Calculated properties

compound; system; method; remark; result
Nb at the Σ5 (210)/[001] symmetric tilt GB in body-centred cubic Mo; one solute atom per 0.89 nm²; r2SCAN; not checked against measurements; solute segregation energy at the fracture surface, lowest-energy site of both surfaces, relative to a substitutional site in bulk Mo (negative means attraction to the surface) -0.23 eV
Nb at the coincidence-site interface joining Mo(001) to TiN(001); one solute atom per 0.79 nm², matched at 8:9 surface cells, rotated by 45°, TiN strained by -0.7% and -0.7%; r2SCAN; "not checked against measurements; an idealized interface, with no sites tried inside the TiN; may not be fully relaxed"; free-surface segregation energy of a solute from a substitutional site in bulk Mo to the Mo fracture surface (negative if bound) -0.24 eV
Re at the Mo(110)/TaN(0001) coincidence interface with N-terminated WC-type TaN; one solute atom per 1.05 nm², matched at 15:14 surface cells, rotated by 0.4°, TaN strained by 1.4% and -0.7%; r2SCAN; "not checked against measurements; an idealized interface, with no sites tried inside the TaN; the fracture surfaces are metastable; may not be fully relaxed"; free-surface segregation energy of a solute from a substitutional site in bulk Mo to the Mo fracture surface (negative if bound) -0.11 eV
Mg solute atom at a CSL interface of Mo(110) and Ru(0001); one solute atom per 1.05 nm², matched at 15:16 surface cells, rotated by 24.7°, Ru strained by 3% and 0.9%; r2SCAN; "not checked against measurements; an idealized interface, with no sites tried inside the Ru"; free-surface segregation energy of a solute from a substitutional site in bulk Mo to the Mo fracture surface (negative if bound) -1.30 eV
Ru at the coincidence interface of Mo(110) with β-Si3N4(0001); one solute atom per 1.05 nm², matched at 15:2 surface cells, rotated by 19.5°, Si3N4 strained by 3.6% and 1.5%; r2SCAN; "not checked against measurements; an idealized interface, with no sites tried inside the Si3N4; the fracture surfaces are metastable"; free-surface segregation energy of a solute from a substitutional site in bulk Mo to the Mo fracture surface (negative if bound) -0.63 eV